Simulation summary

compound	space group	system	method	remark	result
Al on Mo's site in free-standing monolayer 2H-MoS2	-	-	r²SCAN+rVV10	such values missed their lab check	transition level above valence band (-1/-2) 1.95 eV; transition level below conduction band (-1/-2) -0.18 eV; transition level relative to the vacuum level (-1/-2) -4.21 eV
4H-SiC	-	W in an interstitial position, total magnetic moment 1 μB for q = +3 and 0 μB for q = +2	HISS	this method missed its lab check	transition level above valence band (+3/+2) 0.85 eV; transition level below conduction band (+3/+2) 2.83 eV
monoclinic As2Se3	-	Y dopant on an As site, occupying 4e with 3 Se neighbours at an average 2.42 Å	r²SCAN+rVV10 with HSE06 band edges	less sure for a partly filled d or f shell	transition level above valence band (+2/0) 0.33 eV; transition level below conduction band (+2/0) 1.67 eV
CaF2	Fm-3m	vanadium (V, which isn't a vacancy) on Ca's site	r²SCAN with HSE06 band edges	less sure for a partly filled d or f shell; a charge may not be stable; an unsure finite-size correction; the host's gap may be too narrow; this method missed its lab check	transition level above valence band (-2/-3) 9.43 eV; transition level below conduction band (-2/-3) 0.01 eV
an extra Al atom in amorphous Al2SiO5	-	mean over cells' lowest sites	PBEsol on r²SCAN geometries	not checked against measurements; a learned potential made the glass	transition level above valence band (+1/0) 3.39 eV
Sb on Sn's site in free-standing monolayer SnS (puckered)	-	-	rev-vdW-DF2	one charge is never the lowest in HSE06 (negative U); such values missed their lab check	transition level above valence band (+1/0) 1.16 eV; transition level below conduction band (+1/0) 0.34 eV; transition level relative to the vacuum level (+1/0) -3.63 eV; transition level above valence band (0/-1) 1.18 eV; transition level below conduction band (0/-1) 0.33 eV; transition level relative to the vacuum level (0/-1) -3.61 eV
α-quartz SiO2	-	B dopant on a Si site paired with a C dopant on an O site, energetically preferred configuration in each charge state	HSE	not checked against measurements	transition level above valence band (+1/0) 3.39 eV; pressure coefficient of the transition level's height above the valence band (+1/0) 44 meV/GPa; pressure coefficient of the transition level's depth below the conduction band (+1/0) 61 meV/GPa
wurtzite AlN	P6_3mc	Ge dopant on an Al site paired with H in an interstitial position, energetically preferred configuration in each charge state	HSE	the pair may not be bound; not checked against measurements	transition level above valence band (+2/0) 2.69 eV; pressure coefficient of the transition level's height above the valence band (+2/0) -8 meV/GPa; pressure coefficient of the transition level's depth below the conduction band (+2/0) 52 meV/GPa